Computed values

| Formula | System | Functional | Remark | Result |
|---|---|---|---|---|
| amorphous InGaZnO4 (cooled at 3 K/ps) | In atom (neighbours O at 2.17, 2.17, 2.19, 2.24, 2.28 and 2.31 Å; nearest metal Ga at 3.14 Å; 3.12 Å from the defect) at interstitial H (charge +1; as a hydroxyl; nearest metals Ga at 2.3 Å, In at 2.5 Å, In at 2.8 Å, In at 3.1 Å and Zn at 3.2 Å) | LAK ΔSCF on r2SCAN geometries | not checked against measurements; a learned potential made the glass; without the cell's charged background, about 0.2 eV higher per unit of positive charge | In 3d core-level shift (CLS) from the mean In binding energy in the pristine film 0.29 eV |
| a-InGaZnO (In:Ga:Zn = 5:1:3) | O atom (neighbours Zn at 1.91 Å (which has 4 O), Zn at 1.99 Å (5 O), In at 2.13 Å (5 O), Zn at 2.35 Å (5 O)), melt-quench model no. 2, without defects, 1 eV smearing, energy calibration from the experimental ZnO peak position | r2SCAN with half a core hole | not checked against measurements; a learned potential made the glass | maximum cross section σ_max of the sole O K-edge absorption peak 1.09 Mb |
| a Si dangling bond (backed by three Si) near the interface of HfO2 on Si(001) | 0.6 Å into the Si from interface 1, the upper (001) face of Si against HfO2, total charge 0, reaction: Si• + H2O → Si-OH + H | r²SCAN | one path at one site in one model; the released atom ends up bonded, not free; an end point may not be fully relaxed; more than one step, with one saddle converged; not checked against measurements | apparent reaction barrier measured from the isolated neutral dangling bond and gaseous H2O 1.21 eV |
| reaction cyclo[C(CH2CH3)CH2CH2CHCH]* → EtCpH* + H* on Ru(10-15) | EtCpH: 1-ethylcyclopentadiene | r2SCAN+rVV10//rev-vdW-DF2 | the same calculation in rev-vdW-DF2 missed its lab check | Ea from the adsorbed reactant 0.20 eV |
| bare Cu(111) surface relative to amorphous HfO2 with 6.7 OH nm⁻² | initial uptake of trichloro(cyclopentadienyl)hafnium after the inhibitor bis(dimethylamino)dimethylsilane (100 Pa; a layer with a one-molecule gap in each cell wherever it stays), under 10 Pa of precursor | transition-state theory on rev-vdW-DF2//r2SCAN+rVV10 (no better than guessing on published processes) | this method missed its lab check on sticking probabilities; first steps on ideal surfaces, not a film's selectivity; one patch of a glass that a learned potential made; the limits are for a further step that takes 1 s or no time; this approach missed its lab check on selectivity; uptake on HfO2 may be too high | lower limit of log_10[R_uptake(Cu(111))/R_uptake(HfO2)] at 150 °C -8.9; lower limit of log_10[R_uptake(Cu(111))/R_uptake(HfO2)] at 250 °C -9.3; lower limit of log_10[R_uptake(Cu(111))/R_uptake(HfO2)] at 350 °C -9.6; upper limit of log10 of the uptake rate on Cu(111) over that on HfO2 at 150 °C 0.6; upper limit of log10 of the uptake rate on Cu(111) over that on HfO2 at 250 °C 1.2; upper limit of log10 of the uptake rate on Cu(111) over that on HfO2 at 350 °C 1.3 |
| Al(acac)Cl* + Cl* formation from Al(acac)Cl2* at the Al/Ir-terminated (110) facet of IrAl | acac: acetylacetonate | harmonic transition-state theory on RPBE//rev-vdW-DF2 | - | log10(k_rev/s⁻¹) at 300 °C, per site at unit coverages 6.0; log₁₀ of the surface reaction probability per collision from the gas phase at 300 °C -16.2 |
| amorphous oxide of In and Zn in the atomic ratio 2:1 | In atom (bonded to 6 O at 2.07 to 2.56 Å), quenched, defect-free, sample ID 2 | r²SCAN | such values missed their lab check, which had only other elements; a learned potential made the glass | ¹¹⁵In NQCC (C_Q) 278 MHz; quadrupolar asymmetry parameter ηQ 0.50 |
| a-InGaZnO (In:Ga:Zn = 5:1:6) | Zn atom (neighbours O at 1.98, 1.99, 2.15 and 2.16 Å; H at 1.74 Å; nearest metal Zn at 2.60 Å; 1.74 Å from the defect) at interstitial H (charge -1; as H on metal; nearest metals Zn at 1.7 Å, Zn at 1.7 Å, Zn at 1.8 Å, In at 2.9 Å and Zn at 3.3 Å) | r²SCAN | not checked against measurements; a learned potential made the glass; usually not the lowest form at this charge; includes a lasting rearrangement of the glass; without the cell's charged background, about 0.2 eV higher per unit of positive charge; with the core hole its sign may differ | initial-state ΔBE(Zn 1s) vs. the Zn mean in the defect-free film 0.49 eV; Zn 1s BE shift (initial state only, same atom, defective minus pristine) 0.43 eV |
| phosphosilicate glass (P/Si molar ratio 0.125, simulated as Si32P4O74) | reaction P=O + H2O → P(OH)-OH of one molecule with one P=O bond, at one 1.45 Å bond picked for a low transition state and for a low product, with the attacked P bonded to 4 O, and the double bond's O to 1 P | PBE0-D3(BJ) on r2SCAN+rVV10 geometries | the same calculation in r2SCAN+rVV10 missed its lab check on reaction energies; the glass is a bond-switching model | ΔrE relative to the infinitely separated molecule and glass, negative if exoergic 0.00 eV |
| SiHCl2_ad → SiHCl_ad + Cl_ad on δ-Ni2Si (100) (Ni-terminated, axes b < a < c) | - | rev-vdW-DF2 | - | r(Cl···Si) of the scissile bond in the transition structure 2.51 angstrom; modulus of the imaginary harmonic frequency of the transition structure on a rigid slab 83 1/cm; net QTAIM charge on the adsorbate in the transition state -0.06 e; ZPVE correction to the forward barrier height -0.02 eV |
| gaseous IrCl(CO)2 | name: dicarbonylchloroiridium | ωB97X-D3(BJ) | - | Hirshfeld partial charge on iridium 0.13 e; Hirshfeld partial charge on chlorine -0.20 e; net Hirshfeld charge of each carbonyl (CO) ligand 0.03 e |
| clean Si-Co-Si trilayer-terminated CoSi2(111) | Si atom (in C6H16NSi; bonded to 2 H and N, and to Co and Si of the surface) of reacted SiH3(NiPr2) (split into C6H16NSi (on Co and Si) and H (on Co and Si)), 0.91 nm⁻² coverage | r2SCAN on r2SCAN+rVV10 geometries | other products may be lower | atoms-in-molecules (AIM) charge on Si in the ground state 2.04 e; Bader charge of Si with the core hole (hole charge included) 1.21 e; number of electrons gained by the adsorbate on core-hole formation from Bader analysis, which overestimates the charge transfer 1.02 |